First-principles data

## polar orthorhombic (Pca21) HfO2, (111) film at 0% biaxial strain, uniform polarization reversal through the tetragonal structure
HSE06 on r2SCAN+rVV10 geometries results
calculated band gap (at the transition state): 6.4 eV

## Si(100)-(2×1), with one H on each dimer atom, reaction Si-H* + MoOF4 → Si-(MoOF4·H)*, 1.18 nm² cell
r2SCAN+rVV10 results
remark: this method missed its lab check on barriers; an electron probably moves on adsorption
activation barrier (from the adsorbed state): 1.13 eV